compound	symmetry	case	method	remark	work function φ [eV]
PdRhAs	P4/nmm	(100) surface, film 5.8 angstroms in thickness	HISS	-	4.79
MoNiCu	P-6m2	(11-20) surface, 4.1 Å film	HSE06	-	4.86
Al2Ag2La	P4/nmm	(100) surface, film 11.0 angstroms in thickness	GAM	-	3.60
Ni2CoB	Cmcm	(110) surface, film 7.8 angstroms in thickness	HSE06	doubtful	4.59
Mg5VO6	C2/m	(010) surface, 13.4 Å film	HSE06	doubtful: the k-mesh, or the interpolation on it, may be too coarse	2.90
AgPtY2	P4/mmm	(110) surface, film 7.4 angstroms in thickness	SCAN+rVV10	-	3.34
ZrNbW2N4	P-6m2	(11-20) surface, 5.9 Å film	r2SCAN+SOC	-	3.88
ZrTi2C3	I4/mmm	(110) surface, 4.4 Å film	GGA-PBEsol	-	3.53